Formula & Space group & Case & Method & Result \\
\hline
BaPt4Si4 & I4/m & (100) surface, 8.4 Å film & DFT-PBEsol & surface energy 1.36 J/m2 \\
tetragonal Ag1 Ba1 F1 Te1 & P4/nmm & Li-on-Ag substitution, 1 of 8 replaced & DD-RSH-CAM & calculated widest gap near the Fermi level 3.120 eV; calculated gap between filled and empty levels 3.120 eV \\
orthorhombic Au3 Mn1 & Fmmm & neutral Mn-on-Au antisite defect (site 1 of 3), 32-atom host supercell & DFT-r2SCAN & density of states within about 0.4 eV of the Fermi level 0.314 states/eV per atom; spin polarisation near the Fermi level -5.10 %; net spin moment of the cell 4.032 μB; largest spin moment on one atom 4.425 μB \\
tetragonal Ni1 Pt2 Y3 & P4/mmm & - & r2SCAN+rVV10 & density of states within about 0.4 eV of the Fermi level 0.545 states/eV per atom \\